HSE06 on r2SCAN geometries predicts that an O atom (bonded to 2 In and 1 Ga at 1.85 to 2.10 Å) in amorphous InGaZnO4 (defect-free, quenched sample 2) (remark: such values missed their lab check; a learned potential made the glass) has a quadrupole coupling C_Q of ¹⁷O of 5.66 MHz.